{"formula": "Ti(N(CH3)2)2(HCl)NCl adsorbed on N/Ti-terminated TiN(100)", "xc": "rev-vdW-DF2", "shortest Ti–N bond length between adsorbate and surface [Å]": 2.02, "shortest Ti_ads–Ti_surf distance [Å]": 2.78, "shortest N–Ti bond length between adsorbate and surface [Å]": 1.84, "shortest Cl–Ti bond length between adsorbate and surface [Å]": 2.60, "d_max(Ti-N) within the adsorbate [Å]": 2.19, "C–N bond length in the adsorbate [Å]": 1.47}